Simulation summary

r2SCAN predicts that the (010) Ba2Ir2BGe2 surface in C2/m (t_film = 4.3 Å) has an E_surf of 1.1 J/m^2.

r2SCAN gives the (10-10) Hf6AuAs2 surface in P-62m (t_film = 19.3 Å) an E_surf of 1.7 J/m^2.

HSE06 gives the (100) surface of AgBiSTe in P4/nmm (4.7 Å film) (remark: doubtful: it includes the strain energy of another functional's geometry) an E_surf of 0.1 J/m^2.

PBEsol predicts that the (001) surface plane of americium phosphide (AmP) in Fm-3m (t_film = 8.4 Å) has an E_surf of 0.9 J/m^2.

r2SCAN gives the (100) PtIn5 surface in P21/m (t_film = 12.5 Å) an E_surf of 0.6 J/m^2.

SOGGA predicts that the (11-20) Pt2NiAgAl6 surface in P3m1 (t_film = 6.3 Å) (remark: doubtful: it includes the strain energy of another functional's geometry) has an E_surf of 1.6 J/m^2.

PET-OMat-S (machine-learned potential) gives the (10-11) corundum-type vanadium(III) oxide surface (t_film = 7.9 Å) an E_surf of 1.7 J/m^2.

r2SCAN gives the (110) Rb3CoH6 surface in Fm-3m (t_film = 6.0 Å) an E_surf of 0.3 J/m^2.

HSEsol predicts that the (100) LaTaGe surface in P4/nmm (t_film = 8.1 Å) (remark: doubtful: it includes the strain energy of another functional's geometry) has an E_surf of 1.7 J/m^2.

HSE06 predicts that the (10-10) Sc3RhIn3Sn2 surface in P-62m (t_film = 12.7 Å) (remark: doubtful: it includes the strain energy of another functional's geometry) has an E_surf of 0.8 J/m^2.

CHGNet 0.3.0 (machine-learned potential) predicts that the (100) surface plane of bismuth cobaltite (BiCoO3) in Pnma (t_film = 10.9 Å) has an E_surf of 0.3 J/m^2.

HSE06 predicts that the (110) surface of CrCo2Ge in Fm-3m (8.0 Å film) (remark: doubtful: it includes the strain energy of another functional's geometry) has an E_surf of 2.1 J/m^2.